DFT results

HSE gives the tin–vacancy complex (Sn_Ga–Va_Ga) in ZB GaAs (spin-polarized, total moment 2 μB at charge state 0 and 1 μB at charge state -1) (remark: such values missed their lab check) a relaxation energy in charge state 0, from the equilibrium geometry of charge state -1 of 0.13 eV, a dimensionless Huang–Rhys coupling constant S for the defect relaxing in charge state 0 from its charge -1 geometry of 12, a ħω_eff, charge state q = 0, along the 0/-1 configuration coordinate of 9 meV, a relaxation energy in charge state -1, from the equilibrium geometry of charge state 0 of 0.14 eV, a dimensionless Huang–Rhys coupling constant S for the defect relaxing in charge state -1 from its charge 0 geometry of 11 and a ħω_eff, charge state q = -1, along the 0/-1 configuration coordinate of 12 meV.